formula; space group; case; functional; remark; result
reaction Ti(N(CH3)2)Cl* → Ti(N(CH3)2)* + Cl* on Si/Ti-terminated Ti5Si3(0001); -; -; optB88-vdW//rev-vdW-DF2; "this method puts whole depositions too far uphill; the program warned about an electronic state"; reaction energy at infinite separation of the adsorbed species -0.31 eV
zircon-type hafnium(IV) silicate; -; La-vacancy pair (La_Hf–v_O), charge +2, spin 1/2, about C1 symmetry, nucleus: Hf with 8 O at 2.04 to 2.29 Å, 2.1 Å from the atom with the most spin; r2SCAN on HSE06 geometries; the defect's images may have set the spin's place; ∫(ρ↑ − ρ↓) dV over the atom's Voronoi cell -0.011 electrons
Al3Ru2; I4/mmm, No. 139; Re diffusing by the vacancy mechanism, substituting for Al, as a complex with a vacant Al site; r2SCAN meta-GGA; "not checked against measurements; activation energies built on it missed their lab check"; "migration barrier within the (001) plane 1.34 eV; upper limit on the migration energy for diffusion in all three dimensions 4.17 eV; E_saddle,max (solute hops) − E_min (solute–vacancy pair) 1.34 eV"
wurtzite-structure Zn0.67Mg0.33O with 4.17% of its cation sites occupied by Sr; -; zero stress, single Zn30Mg16Sr2O48 SQS, lowest-energy unconstrained switching path found, 48 f.u. reversed; r2SCAN meta-GGA; not checked against measurements; energy barrier for polarization reversal 50.8 meV per formula unit